Calculated properties

Al3In3P5As [P1, #1], neutral As-on-In antisite defect (site 1 of 3), 24-atom simulation cell, with respect to the elemental phases
functional: SevenNet-l3i5+D3(BJ) (machine-learned potential)
formation energy E_f: 1.30 eV

Mo2ZrN3 [P63/mcm, #193], neutral N monovacancy, 36-atom simulation cell, with respect to the elemental phases
functional: SCAN+rVV10
remark: doubtful: it includes the strain energy of another functional's geometry
formation energy E_f: 2.97 eV

PdRhLaSi2 [I-4m2, #119], neutral Pd monovacancy, 25-atom simulation cell, with respect to the elemental phases
functional: r²SCAN
formation energy E_f: 2.06 eV

Zn3Cd4S5Te2 [R3m, #160], neutral Te-on-Cd antisite defect (site 2 of 4), 42-atom simulation cell, with respect to the elemental phases
functional: GGA-PBEsol
formation energy E_f: 2.81 eV

VHfS2Se2 [Cm, #8], neutral S monovacancy (next to 2 Hf and 1 V), 36-atom simulation cell, with respect to the elemental phases
functional: MACE-MPA-0 (machine-learned potential)
remark: doubtful: it includes the strain energy of another functional's geometry
formation energy E_f: 2.09 eV

Ag4PdSr [F-43m, #216], neutral Pd-on-Ag antisite defect, 24-atom simulation cell, with respect to the elemental phases
functional: r²SCAN
formation energy E_f: -0.42 eV

Mo2STe3 [P3m1], neutral Te vacancy (site 2 of 3), 24-atom cell, from the pure elements
functional: GGA-PBEsol
remark: doubtful: it includes the strain energy of another functional's geometry
formation energy E_f: 2.44 eV

Mo5Se8Te2, neutral Se vacancy (site 7 of 8) in a sheet, 30-atom cell, from the pure elements
functional: r2SCAN+rVV10
remark: doubtful: it includes the strain energy of another functional's geometry
formation energy E_f: 3.04 eV

Mo4S4Se3Te [Cm], neutral Te interstitial, 24-atom cell, from the pure elements
functional: LDA
remark: doubtful: it includes the strain energy of another functional's geometry
formation energy E_f: 2.19 eV

Sn4Ti5 [P63/mcm, #193], neutral Sn monovacancy (9-fold site), Ti-rich environment, 36 atoms per supercell
functional: r2SCAN+SOC
remark: doubtful: it includes the strain energy of another functional's geometry
formation energy E_f: 2.77 eV

Pt12GaSn3 [P4/mmm], neutral Sn-on-Pt antisite (site 2 of 5), 32-atom cell, from the pure elements
functional: GGA-PBEsol
formation energy E_f: 2.44 eV

Zn3La2Ba [P4/mmm, #123], neutral Zn monovacancy (14-fold site), 24-atom simulation cell, with respect to the elemental phases
functional: WC
remark: doubtful: it includes the strain energy of another functional's geometry
formation energy E_f: 1.40 eV